{"formula": "dissociative ionization of gaseous Ir(PH₃) to Ir + PH₃⁺ + 2 e⁻ by electron impact", "xc": "PBE0-D3(BJ)//ωB97X-D3(BJ)", "remark": "not checked against measurements; includes a large, rough spin-orbit shift", "thermochemical threshold energy at 0 K [eV]": 11.82}
{"formula": "a-InGaZnO₄ (cooling rate 3 K/ps)", "case": "Ga atom (bonded to 4 O; 2.71 Å from the defect) at interstitial H (charge -1; as a hydroxyl; nearest metals Zn at 2.5 Å, Ga at 2.7 Å, Ga at 2.8 Å, Zn at 2.8 Å and In at 2.9 Å)", "xc": "DFT (r2SCAN)", "remark": "not checked against measurements; a learned potential made the glass; metals trap two of the electrons, and in HSE06 such forms are almost never as stable as charge +1; without the cell's charged background, about 0.2 eV higher per unit of positive charge; with the core hole its sign may differ", "initial-state Ga 1s binding-energy shift (relative to its element's mean in the defect-free film) [eV]": -0.14, "initial-state Ga 1s binding-energy shift (relative to the same atom without the defect) [eV]": 0.09}
{"formula": "0.25 ML O(hcp)/Ru(0001)-(2×2)", "case": "surface Ru atom (bonded to O and 9 Ru, and to C of the adsorbate; 1.1 Å below the adsorbate-free surface's top heavy atom) beside intact adsorbed hexafluoroacetylacetone (enol), coverage 0.99 per nm²", "xc": "r2SCAN+rVV10", "bond length Ru-O [Å]": 2.05, "shortest bond length Ru-Ru [Å]": 2.61, "longest bond length Ru-Ru [Å]": 2.83, "bond length Ru-C (to the adsorbate) [Å]": 2.11}
{"formula": "adsorbate reaction SiCl* + H* ⟶ HCl* + Si* on the (321) surface of molybdenum", "xc": "harmonic transition-state theory on RPBE//rev-vdW-DF2", "remark": "the barrier may be far too high, as the path may not begin at the reactant's lowest pose; probably too high; only an estimate, as no saddle converged", "log10 of the forward rate constant in s⁻¹ (200 °C, per site at unit coverages)": -3.1, "log10 of the forward rate constant in s⁻¹ (300 °C, per site at unit coverages)": -0.1, "log10 of the forward rate constant in s⁻¹ (400 °C, per site at unit coverages)": 2.0, "log10 of the backward rate constant in s⁻¹ (300 °C, per site at unit coverages)": 13.1}
{"formula": "a free-standing (111) film of 5 cation layers cut from polar orthorhombic (Pca21) Hf0.5Zr0.5O2", "case": "polar axis c, Hf and Zr in alternate planes, with 3 NH3 taken up on each face per 45 Å² cell", "xc": "one-shot HSE06 on r2SCAN+rVV10 orbitals and geometries", "remark": "not checked against measurements; includes the effect of the field from its faces' net charge", "excess energy per surface area (mean of both faces, relative to the crystal and free NH3 at 0 K) [J/m²]": 0.500, "energy relative to the bulk monoclinic (P21/c) phase and free NH3 at 0 K [meV per cation]": 207.9, "energy change from the bare film (per NH3 taken up, negative if favorable) [eV]": -0.751}
{"formula": "reaction Ru(acac)2* → Ru(acac)* + acac* on Ru/Si-terminated CsCl-type RuSi(110)", "case": "acac: acetylacetonate", "xc": "optB88-vdW//rev-vdW-DF2", "remark": "this method puts whole depositions too far uphill", "reaction energy (each species adsorbed separately) [eV]": 0.32}
{"formula": "α-aluminum oxide", "sg": "R-3c", "case": "In at the Al position (InAl), neutral", "xc": "DFT (PBEsol)", "on-site force constant of In (softest direction) [eV/Å²]": 19.2, "on-site force constant of In (intermediate direction) [eV/Å²]": 29.0, "on-site force constant of In (stiffest direction) [eV/Å²]": 29.0}
{"formula": "the gas-phase dissociation RuBr2(CO)⁺ → RuBr2 + CO⁺", "xc": "ωB97M-V//ωB97X-D3(BJ)", "remark": "not checked against measurements; a ground state's spin is unsure", "dissociation energy at 0 K [eV]": 6.36}